mBEEF gives a neutral Mn monovacancy (VMn) in a sheet of manganese disulfide (MnS₂) (36-atom supercell) a work function of 6.3 eV. r2SCAN predicts that a (010) film of YPt2In (about 9 Å thick (on the ordered crystal's own axes), with Al for the outermost In) has a work function of 3.7 eV.